{"compound": "4H-SiC", "system": "magnesium substitutional on silicon complexed with a phosphorus substitutional on silicon, 4H polytype, charge 0, spin 1/2, on the quasi-cubic site of Si and the quasi-cubic site of Si, about C1 symmetry, nucleus: C with 4 Si at 1.88 to 1.90 Å, 2.87 Å from the atom with the most spin", "method": "HSE06", "isotropic ¹³C hyperfine coupling a [MHz]": 15.9, "axial ¹³C hyperfine coupling b (A∥ = a + 2b) [MHz]": 6.36, "net spin on the atom (in its Voronoi cell) [electrons]": 0.057, "net s spin on the atom (in its PAW sphere) [electrons]": 0.003, "net p spin on the atom (in its PAW sphere) [electrons]": 0.034}